{"formula": "Ca2AlO4", "sg": "I4/mmm", "xc": "DFT (r2SCAN)", "elastic modulus c11 [GPa]": 234, "elastic modulus c12 [GPa]": 79.6, "elastic modulus c13 [GPa]": 98.7, "elastic modulus c33 [GPa]": 279, "elastic modulus c44 [GPa]": 51.8, "elastic modulus c66 [GPa]": 84.9}
{"formula": "Sr3Zn2In3", "sg": "Cmcm", "xc": "DFT (r2SCAN)", "bare Drude plasma energy [eV]": 3.06, "lowest of the three principal unscreened plasma energies [eV]": 2.26, "energy of the lowest-lying plasmon [eV]": 10.81, "plasmonic quality factor −ε1/ε2 at 633 nm": 0.23, "total solar absorptance of an opaque surface [%]": 42, "luminous transmittance T_lum for a 10 nm thin film [%]": 28}